Task: estimate the PBE0-D3(BJ)//ωB97X-D3(BJ) result for electron-impact ion-pair formation from gas-phase SbO$_2$F giving SbOF⁺ and O⁻ (remark: not checked against measurements).
Answer: thermochemical onset at 0 K 10.84 eV

Q: What does B2GP-PLYP-D3(BJ)//ωB97X-D3(BJ) give for the gas-phase ion-pair formation e⁻ + Ge(hmds) → Ge⁻ + hmds⁺ (rearranged) + e⁻ (hmds: bis(trimethylsilyl)amido) (remark: not checked against measurements)?
A: The thermochemical onset at 0 K is 8.31 eV.

Task: estimate the r²SCAN-D4//ωB97X-D3(BJ) result for electron-impact ion-pair formation from gas-phase CBr$_2$ giving CBr⁺ and Br⁻ (remark: not checked against measurements).
Answer: thermochemical onset at 0 K 8.38 eV

Task: estimate the PBE0-D3(BJ)//ωB97X-D3(BJ) result for the TaF$_4$(NH$_3$)⁺ + F + 2e⁻ channel in electron ionization of gaseous TaF$_5$(NH$_3$) (remark: not checked against measurements).
Answer: thermochemical onset at 0 K 12.59 eV

Q: What does r²SCAN-D4//ωB97X-D3(BJ) give for the gas-phase dissociative ionization e⁻ + YCl2(OiPr) → YCl(OiPr) + Cl⁺ + 2 e⁻ (remark: not checked against measurements)?
A: The thermochemical onset at 0 K is 18.31 eV.

Q: What does ωB97M-V//ωB97X-D3(BJ) give for the gas-phase dissociative ionization e⁻ + Co(SiCl3)(CO) → Co(SiCl3)⁺ (rearranged) + CO + 2 e⁻ (remark: not checked against measurements; a ground state's spin is unsure)?
A: The thermochemical onset at 0 K is 9.26 eV.

Task: estimate the B2GP-PLYP-D3(BJ)//ωB97X-D3(BJ) result for dissociative electron capture by gaseous InCl$_2$(AsH$_3$) to form the InCl$_2$⁻ anion and neutral AsH$_3$ (remark: not checked against measurements).
Answer: thermochemical onset at 0 K -2.92 eV

Task: estimate the ωB97M-V//ωB97X-D3(BJ) result for the MoBr$_2$⁻ + O dissociation channel of electron attachment to an isolated MoOBr$_2$ molecule (remark: not checked against measurements).
Answer: thermochemical onset at 0 K 3.91 eV

Q: What does r²SCAN-D4//ωB97X-D3(BJ) give for the gas-phase dissociative ionization e⁻ + CF3CF2CHF2 → C2F5 + CHF2⁺ + 2 e⁻ (parent molecule: 1,1,1,2,2,3,3-heptafluoropropane)?
A: The thermochemical onset at 0 K is 12.36 eV.

Task: estimate the CCSD(T)//ωB97X-D3(BJ) result for the gas-phase dissociative electron attachment e⁻ + GeMe2(SiH3) → GeMe(SiH3) + CH3⁻ (remark: not checked against measurements).
Answer: thermochemical onset at 0 K 2.20 eV

Task: estimate the ωB97M-V//ωB97X-D3(BJ) result for the gas-phase dissociative electron attachment e⁻ + GaMeBr → GaBr⁻ + CH3 (remark: not checked against measurements).
Answer: thermochemical onset at 0 K 0.55 eV

Task: estimate the B2GP-PLYP-D3(BJ)//ωB97X-D3(BJ) result for the gas-phase dissociative electron attachment e⁻ + InMe2(nBu) → InMe2⁻ + nBu (remark: not checked against measurements).
Answer: thermochemical onset at 0 K 1.29 eV

Task: estimate the PBE0-D3(BJ)//ωB97X-D3(BJ) result for the CHClBr⁻ + Cl dissociation channel of electron attachment to an isolated CHCl$_2$Br molecule (remark: not checked against measurements).
Answer: thermochemical onset at 0 K 1.73 eV

Q: What does r²SCAN-D4//ωB97X-D3(BJ) give for the gas-phase dissociative ionization e⁻ + InMe2(OH) → InMe2 + OH⁺ + 2 e⁻ (remark: not checked against measurements)?
A: The thermochemical onset at 0 K is 16.84 eV.

Task: estimate the B2GP-PLYP-D3(BJ)//ωB97X-D3(BJ) result for the gas-phase dissociative ionization e⁻ + RuMeCl → RuMe + Cl⁺ + 2 e⁻ (remark: not checked against measurements; a ground state's spin is unsure).
Answer: thermochemical onset at 0 K 16.50 eV

Q: What does ωB97M-V//ωB97X-D3(BJ) give for electron-impact ion-pair formation from gas-phase SiHF$_3$ giving SiHF$_2$⁺ and F⁻ (remark: not checked against measurements)?
A: The thermochemical onset at 0 K is 11.93 eV.

Task: estimate the ωB97M-V//ωB97X-D3(BJ) result for the gas-phase dissociative ionization e⁻ + SnMe3(OSiMe3) → SnMe3 + OSiMe3⁺ (rearranged) + 2 e⁻ (remark: not checked against measurements).
Answer: thermochemical onset at 0 K 10.29 eV

Task: estimate the ωB97M-V//ωB97X-D3(BJ) result for the gas-phase dissociative ionization e⁻ + Sn(OH)(Me-amd) → Sn(Me-amd) + OH⁺ + 2 e⁻ (Me-amd: N,N'-dimethylacetamidinato) (remark: not checked against measurements).
Answer: thermochemical onset at 0 K 16.91 eV

Task: estimate the ωB97M-V//ωB97X-D3(BJ) result for the gas-phase ion-pair formation e⁻ + MoCpCl(CO)2 → MoCp(CO)2⁺ + Cl⁻ + e⁻ (remark: not checked against measurements; a ground state's spin is unsure).
Answer: thermochemical onset at 0 K 7.15 eV

Task: estimate the B2GP-PLYP-D3(BJ)//ωB97X-D3(BJ) result for the gas-phase dissociative ionization e⁻ + RhMeCl → RhCl + CH3⁺ + 2 e⁻ (remark: not checked against measurements).
Answer: thermochemical onset at 0 K 11.92 eV

Task: estimate the PBE0-D3(BJ)//ωB97X-D3(BJ) result for the CHFI⁻ + Cl dissociation channel of electron attachment to an isolated CHFClI molecule (remark: not checked against measurements).
Answer: thermochemical onset at 0 K 1.97 eV

Task: estimate the PBE0-D3(BJ)//ωB97X-D3(BJ) result for the gas-phase dissociative ionization e⁻ + i-C3F7 → C3F6 + F⁺ + 2 e⁻ (parent molecule: heptafluoroisopropyl radical) (remark: not checked against measurements).
Answer: thermochemical onset at 0 K 20.31 eV

Q: What does PBE0-D3(BJ)//ωB97X-D3(BJ) give for the gas-phase ion-pair formation e⁻ + InO(OH) → InO⁺ (as loosely held pieces) + OH⁻ + e⁻ (remark: not checked against measurements)?
A: The thermochemical onset at 0 K is 10.14 eV.

Q: What does CCSD(T)//ωB97X-D3(BJ) give for the gas-phase dissociative ionization e⁻ + GaMe(NCO) → Ga(NCO) + CH3⁺ + 2 e⁻ (remark: not checked against measurements)?
A: The thermochemical onset at 0 K is 10.70 eV.

Q: What does ωB97M-V//ωB97X-D3(BJ) give for the gas-phase dissociative ionization e⁻ + B(vinyl)Cl2 → B(vinyl)Cl + Cl⁺ + 2 e⁻ (remark: not checked against measurements)?
A: The thermochemical onset at 0 K is 18.29 eV.

Task: estimate the ωB97M-V//ωB97X-D3(BJ) result for the gas-phase dissociative ionization e⁻ + Mo(NtBu)2(NH2)2 → Mo(NtBu)(NH2)2 + NtBu⁺ (rearranged) + 2 e⁻ (remark: not checked against measurements; a ground state's spin is unsure).
Answer: thermochemical onset at 0 K 10.70 eV

Task: estimate the PBE0-D3(BJ)//ωB97X-D3(BJ) result for dissociative electron capture by gaseous Ru(CO)$_4$(PF$_3$) to form the Ru(CO)$_4$⁻ anion and neutral PF$_3$ (remark: not checked against measurements).
Answer: thermochemical onset at 0 K -0.42 eV

Q: What does ωB97M-V//ωB97X-D3(BJ) give for the gas-phase EI fragmentation pathway InHFCl + e⁻ → InHF + Cl⁺ + 2e⁻ (remark: not checked against measurements)?
A: The thermochemical onset at 0 K is 16.92 eV.

Task: estimate the PBE0-D3(BJ)//ωB97X-D3(BJ) result for the gas-phase dissociative ionization e⁻ + Si2H5(NiPr2) → SiH3SiH2NCH(CH3)2 + iPr⁺ + 2 e⁻ (parent molecule: (diisopropylamino)disilane) (remark: not checked against measurements).
Answer: thermochemical onset at 0 K 10.62 eV

Q: What does r²SCAN-D4//ωB97X-D3(BJ) give for the gas-phase dissociative electron attachment e⁻ + GeMe(vinyl) → Ge(vinyl)⁻ + CH3 (remark: not checked against measurements)?
A: The thermochemical onset at 0 K is 1.30 eV.

Task: estimate the PBE0-D3(BJ)//ωB97X-D3(BJ) result for dissociative electron attachment to gas-phase Te(SH)$_2$ forming SH⁻ and Te(SH) (remark: not checked against measurements).
Answer: thermochemical onset at 0 K 0.02 eV

Q: What does PBE0-D3(BJ)//ωB97X-D3(BJ) give for the gas-phase ion-pair formation e⁻ + GaHCl2 → GaCl2⁺ + H⁻ + e⁻ (remark: not checked against measurements)?
A: The thermochemical onset at 0 K is 10.73 eV.